DFT results

| compound | system | theory | remark | isotropic ²⁵Mg hyperfine coupling a [MHz] | axial ²⁵Mg hyperfine coupling b (A∥ = a + 2b) [MHz] |
|---|---|---|---|---|---|
| MgO | B(Mg)–Ga(Mg) complex, charge +1, spin 1/2, about Cs symmetry, nucleus: Mg with 6 O at 2.04 to 2.12 Å and 1 B at 2.53 Å, 2.53 Å from the atom with the most spin | HSE06 hybrid DFT | this charge is never the stable one; the isotropic part lacks core polarization | -3.90 | -0.15 |